With a dielectric-dependent hybrid + spin-orbit coupling, we obtain for β-Al0.5In0.5GaO3/β-Al1.5In0.5O3 on β-Al1.5In0.5O3(010) an electron barrier from the first layer into the second of 0.930 eV, a calculated first layer's gap of 4.697 eV and a calculated second layer's gap of 6.116 eV.

With r2SCAN+rVV10 with HSE06 band edges, we obtain for MgS (100) contacted by LiZn (111) (remark: this method failed a lab check: a barrier's change between two metals on one substrate) an electron barrier of 0.83 eV and a hole barrier of 3.01 eV.

With r2SCAN+rVV10 with dielectric-dependent hybrid r2SCAN band edges, we obtain for AlInAs2 (001) [zincblende (100)]/ZnSe (100), lattice match 2 (remark: not checked against measurements) a valence offset (film less substrate) of 0.62 eV and a conduction offset (film less substrate) of -0.53 eV.

Calculations on the β-In0.5Al1.5O3/β-In0.25Al0.75GaO3 interface grown on β-Ga2O3(010) with a dielectric-dependent hybrid + spin-orbit coupling yield an electron barrier from the first layer into the second of -0.275 eV, a calculated first layer's gap of 6.079 eV and a calculated second layer's gap of 5.541 eV.

With r2SCAN+rVV10, we obtain for bilayer PtI4 a work of separation of 0.268 J/m², a shear stiffness of 15.0 GPa/nm and a gap between the layers' outermost nuclei of 1.235 Å.

With r2SCAN+rVV10, we obtain for a Pt (111) coating on α-cristobalite-type SiO2 (101) a spacing of 2.45 Å.

Calculations on substitutional Te on Ge or Si sites at the Ge/Si0.25Ge0.75(001) interface (1.59 x 10^14 cm^-2) with hybrid DFT (HSE06) (remark: the alloy is an ordered stand-in) yield an energy relative to the main interface site (in place of Ge, in the interior of Si0.25Ge0.75) of 0.03 eV, an energy relative to the main interface site (in place of Si, in the third atomic layer of Si0.25Ge0.75) of -0.01 eV, an energy relative to the main interface site (in place of Ge, in the first atomic layer of Si0.25Ge0.75) of 0.00 eV and an energy relative to the main interface site (in place of Ge, in the interior of Ge) of 0.04 eV.

Calculations on P6/mmm ThNi2(10-10) on P42/mnm GeO2(100) with r2SCAN+rVV10 (remark: this method failed a lab check: work of separation) yield a work of separation of 2.15 J/m².